DFT results

At the r²SCAN level, Zn3RhBa (Imma) shows a Ba 5p orbital occupancy per atom of 6.0, a normalized first moment of the occupied Ba 5p projected density of states about EF of -14.13 eV, a Rh 4d orbital occupancy per atom of 8.9, a normalized first moment of the occupied Rh 4d projected density of states about EF of -2.41 eV, a Zn 3d orbital occupancy per atom of 10 and a normalized first moment of the occupied Zn 3d projected density of states about EF of -7.20 eV. According to r²SCAN, Ba2MgPt4Ga3 (P-4m2) has a Ga 4p orbital occupancy per atom of 2.3 and a normalized first moment of the occupied Ga 4p projected density of states about EF of -3.25 eV. At the r2SCAN+rVV10 level, KUTaS6 (P312) shows a S 3p orbital occupancy per atom of 4.4 and a VBM-referenced center of mass of the occupied S 3p partial DOS of -1.93 eV. At the r2SCAN+U level, FeLi8O6 (P-1) shows a Fe 3d orbital occupancy per atom of 5.7, a VBM-referenced center of mass of the occupied Fe 3d partial DOS of -5.45 eV, an O 2p orbital occupancy per atom of 5.3 and a VBM-referenced center of mass of the occupied O 2p partial DOS of -1.91 eV. According to r²SCAN, ordered Ta0.5Nb1.5Ni (Fmm2) has a Ta 5d orbital occupancy per atom of 4.0, a normalized first moment of the occupied Ta 5d projected density of states about EF of -2.16 eV, a Nb 4d orbital occupancy per atom of 4.3, a normalized first moment of the occupied Nb 4d projected density of states about EF of -2.13 eV, a Ni 3d orbital occupancy per atom of 8.7 and a normalized first moment of the occupied Ni 3d projected density of states about EF of -2.77 eV. At the r²SCAN level, Sc3ZrO (P4/mmm) shows a Sc 3d orbital occupancy per atom of 1.8, a normalized first moment of the occupied Sc 3d projected density of states about EF of -1.51 eV, a Zr 4d orbital occupancy per atom of 3.2, a normalized first moment of the occupied Zr 4d projected density of states about EF of -1.22 eV, an O 2p orbital occupancy per atom of 5.0 and a normalized first moment of the occupied O 2p projected density of states about EF of -6.14 eV. At the r²SCAN level, La2TiPdAs2O2 (P-4m2) shows an O 2p orbital occupancy per atom of 4.7 and a VBM-referenced center of mass of the occupied O 2p partial DOS of -4.13 eV. At the r²SCAN level, In2Sc5Te2 (Cmce) shows a Sc 3d orbital occupancy per atom of 1.9, a normalized first moment of the occupied Sc 3d projected density of states about EF of -1.77 eV, an In 5s orbital occupancy per atom of 1.2, a normalized first moment of the occupied In 5s projected density of states about EF of -6.01 eV, an In 5p orbital occupancy per atom of 2.8 and a normalized first moment of the occupied In 5p projected density of states about EF of -2.04 eV. According to r²SCAN, AgY5S4 (C2/m) has an Ag 4d orbital occupancy per atom of 9.7, a normalized first moment of the occupied Ag 4d projected density of states about EF of -5.62 eV, an Y 4d orbital occupancy per atom of 2.2, a S 3p orbital occupancy per atom of 4.6 and a normalized first moment of the occupied S 3p projected density of states about EF of -5.29 eV. At the r²SCAN level, Sc2CoSi2 (C2/m) shows a Sc 3d orbital occupancy per atom of 1.9, a normalized first moment of the occupied Sc 3d projected density of states about EF of -2.00 eV, a Co 3d orbital occupancy per atom of 8.0, a normalized first moment of the occupied Co 3d projected density of states about EF of -2.00 eV, a Si 3p orbital occupancy per atom of 3.2 and a normalized first moment of the occupied Si 3p projected density of states about EF of -3.19 eV. According to r²SCAN, Pd5MgAs (P4/mmm) has a Pd 4d orbital occupancy per atom of 9.3, a normalized first moment of the occupied Pd 4d projected density of states about EF of -2.68 eV, an As 4s orbital occupancy per atom of 1.6, a normalized first moment of the occupied As 4s projected density of states about EF of -12.09 eV, an As 4p orbital occupancy per atom of 3.4 and a normalized first moment of the occupied As 4p projected density of states about EF of -4.73 eV. According to r²SCAN, Fe3Ni (I4/mmm) has a Fe 3d orbital occupancy per atom of 6.7, a normalized first moment of the occupied Fe 3d projected density of states about EF of -2.89 eV, a Ni 3d orbital occupancy per atom of 8.8 and a normalized first moment of the occupied Ni 3d projected density of states about EF of -2.48 eV. According to r2SCAN+rVV10, C13H12O2S2 (P-1) has a C 2p orbital occupancy per atom of 2.9, a VBM-referenced center of mass of the occupied C 2p partial DOS of -4.74 eV, a H 1s orbital occupancy per atom of 0.7, a VBM-referenced center of mass of the occupied H 1s partial DOS of -5.88 eV, an O 2p orbital occupancy per atom of 4.8 and a VBM-referenced center of mass of the occupied O 2p partial DOS of -3.04 eV. According to r2SCAN+rVV10, C3H6N4O5 (P21/c) has a C 2p orbital occupancy per atom of 2.7, a VBM-referenced center of mass of the occupied C 2p partial DOS of -5.39 eV, a H 1s orbital occupancy per atom of 0.7, a VBM-referenced center of mass of the occupied H 1s partial DOS of -5.03 eV, an O 2p orbital occupancy per atom of 4.4 and a VBM-referenced center of mass of the occupied O 2p partial DOS of -2.77 eV. At the r²SCAN level, Pt2Ni2ZrHf2As4 (Pm) shows a Pt 5d orbital occupancy per atom of 8.8, a normalized first moment of the occupied Pt 5d projected density of states about EF of -4.07 eV, an As 4s orbital occupancy per atom of 1.6, a normalized first moment of the occupied As 4s projected density of states about EF of -12.37 eV, an As 4p orbital occupancy per atom of 3.7 and a normalized first moment of the occupied As 4p projected density of states about EF of -4.60 eV. According to r²SCAN, Li5Ce5Si4N12 (P-4b2) has a N 2p orbital occupancy per atom of 4.3 and a VBM-referenced center of mass of the occupied N 2p partial DOS of -4.27 eV. At the r²SCAN level, Ti2Hf2C3 (C2/m) shows a Hf 5d orbital occupancy per atom of 2.9, a Ti 3d orbital occupancy per atom of 2.7, a normalized first moment of the occupied Ti 3d projected density of states about EF of -2.44 eV, a C 2p orbital occupancy per atom of 3.4 and a normalized first moment of the occupied C 2p projected density of states about EF of -3.22 eV. According to r²SCAN, Sc4HfRh5 (P4/mmm) has a Sc 3d orbital occupancy per atom of 1.8, a normalized first moment of the occupied Sc 3d projected density of states about EF of -2.84 eV, a Hf 5d orbital occupancy per atom of 2.9, a normalized first moment of the occupied Hf 5d projected density of states about EF of -3.52 eV, a Rh 4d orbital occupancy per atom of 8.4 and a normalized first moment of the occupied Rh 4d projected density of states about EF of -3.16 eV. At the r²SCAN level, NiSc5 (C2/m) shows a Sc 3d orbital occupancy per atom of 1.9, a normalized first moment of the occupied Sc 3d projected density of states about EF of -1.16 eV, a Ni 3d orbital occupancy per atom of 8.8 and a normalized first moment of the occupied Ni 3d projected density of states about EF of -2.28 eV. According to r2SCAN+rVV10, Ag4HgCl8 (P-1) has an Ag 4d orbital occupancy per atom of 9.7, a normalized first moment of the occupied Ag 4d projected density of states about EF of -2.84 eV, a Hg 5d orbital occupancy per atom of 9.9, a normalized first moment of the occupied Hg 5d projected density of states about EF of -6.31 eV, a Cl 3p orbital occupancy per atom of 5.5 and a normalized first moment of the occupied Cl 3p projected density of states about EF of -2.94 eV. According to r2SCAN+rVV10, Zn2P2S6 (C2/m) has a Zn 3d orbital occupancy per atom of 10, a VBM-referenced center of mass of the occupied Zn 3d partial DOS of -6.35 eV, a P 3p orbital occupancy per atom of 2.9, a S 3p orbital occupancy per atom of 4.7 and a VBM-referenced center of mass of the occupied S 3p partial DOS of -2.84 eV. According to r2SCAN+rVV10, C10H10N4OS (P-1) has a N 2p orbital occupancy per atom of 3.1, a VBM-referenced center of mass of the occupied N 2p partial DOS of -5.68 eV, a S 3p orbital occupancy per atom of 4.4 and a VBM-referenced center of mass of the occupied S 3p partial DOS of -1.80 eV. According to r²SCAN, Cu6CaAs4 (I4/mmm) has a Cu 3d orbital occupancy per atom of 9.7, a normalized first moment of the occupied Cu 3d projected density of states about EF of -3.17 eV, an As 4s orbital occupancy per atom of 1.7, a normalized first moment of the occupied As 4s projected density of states about EF of -11.89 eV, an As 4p orbital occupancy per atom of 4.2 and a normalized first moment of the occupied As 4p projected density of states about EF of -4.13 eV. At the r²SCAN level, Cs2WO8 (P21/c) shows a Cs 5p orbital occupancy per atom of 6.0, a VBM-referenced center of mass of the occupied Cs 5p partial DOS of -6.72 eV, a W 5d orbital occupancy per atom of 2.9, a VBM-referenced center of mass of the occupied W 5d partial DOS of -4.46 eV, an O 2p orbital occupancy per atom of 4.4 and a VBM-referenced center of mass of the occupied O 2p partial DOS of -3.53 eV.